Task: estimate the transition-state theory on HSE06-D3(BJ)//r²SCAN+rVV10 result for the reaction [C6H6N]H* + Ru(EtCp)2 → [C6H6N]Ru(EtCp)* + EtCpH (Ru(EtCp)2 = bis(ethylcyclopentadienyl)ruthenium) at a full inhibitor layer of aniline (bound by aniline → aniline*; 3.3 per nm²) on amorphous HfO2 with 6.7 F per nm² (1.19 nm² cell, gas at 10 Pa) (remark: not checked against measurements; a higher saddle may lie on the way; a spectator ligand has slipped on or left its metal; one patch of a glass that a learned potential made; the slab has a lower form; with estimated vibrations).
Answer: Arrhenius activation energy of the reaction from the adsorbed state (250 °C) 4.71 eV, log10 of the rate constant of the reaction from the adsorbed state in s⁻¹ (250 °C) -32.0, log10 of the reverse rate constant in s⁻¹ (250 °C) 6.8 and log10 of the reaction probability per collision (250 °C) -42.8